MACE-MPA-0 (machine-learned potential) gives Fe3CoMn3 [#8] (biaxial ε∥ = +0.5%, (100) plane) an E(ε) − E(0) of 0.367 meV atom⁻¹ and an average in-plane stress (tensile positive) of 1.024 GPa.